Calculations on the ligand-exchange pathway from AlH(C2H5)2 + SiH4 to AlH2(C2H5) + SiH3CH2CH3 in the gas phase with transition-state theory with Eckart tunneling on PW6B95-D3(BJ)//ωB97X-D3(BJ) (remark: not checked against measurements) yield a log₁₀ of the rate coefficient in cm³ molecule⁻¹ s⁻¹ at 100 °C in the high-pressure limit of -25.5, a log₁₀ of the rate coefficient in cm³ molecule⁻¹ s⁻¹ at 200 °C in the high-pressure limit of -23.1, a log₁₀ of the rate coefficient in cm³ molecule⁻¹ s⁻¹ at 300 °C in the high-pressure limit of -21.5 and a log₁₀ of the rate coefficient in cm³ molecule⁻¹ s⁻¹ at 400 °C in the high-pressure limit of -20.3.